| formula | space group | case | method | result |
|---|---|---|---|---|
| hexagonal yttrium disilicide | - | +2.4% shear deformation between [0001] and [1-100] | SevenNet-0 (machine-learned potential) | energy relative to the unstrained cell 0.736 meV/atom; shear stress 0.513 GPa |
| RbScO2 | P6_3/mmc | +2% [1-100] uniaxial strain | PBEsol | energy relative to the unstrained cell 3.396 meV/atom; uniaxial stress, positive in tension 3.760 GPa |